* CuHg₃Se₄ (space group I4̄2m), gap: HSE06: r2SCAN, with independent particles layer thickness d (OD = 3, λ = 193 nm) 80 nm, film n at 193 nm 1.95, extinction coefficient κ of the film at a wavelength of 193 nm 1.33
* AlMn₆Si (010) surface (space group C2/m): DFT (r2SCAN) work function Φ 4.3 eV
* N₂V₃ (space group R3̄c): DFT (r2SCAN) average volume per atom 10 Å^3/atom
* Nb₂S (space group P4/nmm): vdW-DF3-opt2 ΔHf -0.7 eV/atom